DFT results

formula	symmetry	system	method	remark	isotropic hyperfine parameter a for ¹¹B [MHz]	dipolar hyperfine coupling T of ¹¹B (A∥ = a_iso + 2T) [MHz]
BN	F-43m	Fe on B's site, charge 0, spin 5/2, about Td symmetry, nucleus: B with 4 N at 1.53 to 1.58 Å, 2.61 Å from the atom with the most spin, mean of 12 alike	r2SCAN on HSE06 geometries	in a test radical the isotropic part was over 25% off the all-electron value	1.65	1.26